Task: estimate the PBEsol result for a trigonal Ag$_2$S$_2$Sr(0001) slab (P$\bar{3}$m1, No. 164) (13.8 Å film).
Answer: surface energy 0.38 J m-2

Task: estimate the HSE06 result for a trigonal N$_2$SbU$_2$(11$\bar{2}$0) slab (P$\bar{3}$m1, No. 164) (7.6 Å film) (remark: doubtful: it includes the strain energy of another functional's geometry).
Answer: surface energy 0.92 J m-2

Task: estimate the HSE06 result for the (110) surface of GaGe2Bi (I-42d) (4.2 Å film) (remark: doubtful: it includes the strain energy of another functional's geometry).
Answer: surface energy 0.62 J m-2

Task: estimate the PBEsol result for the (11-20) surface of IrCo2NiGa4 (R-3m) (8.2 Å film).
Answer: surface energy 1.41 J m-2

Task: estimate the PBEsol result for a hexagonal AgBaP(11$\bar{2}$0) slab (P6$_3$/mmc, No. 194) (11.1 Å film).
Answer: surface energy 0.87 J m-2

Task: estimate the PET-MAD-S 1.6 (machine-learned potential) result for a monoclinic Cs$_2$MoO$_2$S$_2$(001) slab (C2/c, No. 15) (13.1 Å film).
Answer: surface energy 0.14 J m-2

Task: estimate the PBEsol result for the (10-10) surface of MgAu4Zn2Al (R-3m) (3.9 Å film).
Answer: surface energy 1.10 J m-2

Q: What does HISS give for a monoclinic Ba$_2$HIO(100) slab (C2/m, No. 12) (12.2 Å film) (remark: doubtful: it includes the strain energy of another functional's geometry)?
A: The surface energy is 0.32 J m-2.

Q: What does ADP (force field) give for the (001) surface of Cr (Pm-3n) (6.2 Å film)?
A: The surface energy is 2.11 J m-2.
In experiments on Cr (bcc, Im-3m), the mean surface energy is 2.2 J/m².

Task: estimate the PBEsol result for a tetragonal AsLaPt(110) slab (I4$_1$md, No. 109) (8.9 Å film).
Answer: surface energy 1.06 J m-2

Task: estimate the rigid-ion Morse (force field) result for a tetragonal BaFe$_2$O$_6$Sr$_2$(101) slab (I4/mmm, No. 139) (3.8 Å film) (remark: not the ground state).
Answer: surface energy 1.10 J m-2

Q: What does SevenNet-0 (machine-learned potential) give for a monoclinic Hf$_2$N$_3$Y$_2$(001) slab (C2/m, No. 12) (5.5 Å film)?
A: The surface energy is 0.99 J m-2.

Task: estimate the PBEsol result for a hexagonal FeGa$_3$Sc$_3$Sn$_2$(10$\bar{1}$0) slab (P$\bar{6}$2m, No. 189) (18.0 Å film).
Answer: surface energy 1.08 J m-2

Task: estimate the rev-vdW-DF2 result for the (001) surface of Hf2Nb2C3 (C2/m) (16.0 Å film) (remark: doubtful: it includes the strain energy of another functional's geometry).
Answer: surface energy 2.57 J m-2

Task: estimate the LDA result for the (110) surface of TiNbWAl (P4mm) (11.5 Å film) (remark: doubtful: it includes the strain energy of another functional's geometry).
Answer: surface energy 2.51 J m-2

Q: What does PET-MAD-S 1.6 (machine-learned potential) give for the (10-11) surface of Ta6Ru7 (R-3m) (4.4 Å film)?
A: The surface energy is 2.91 J m-2.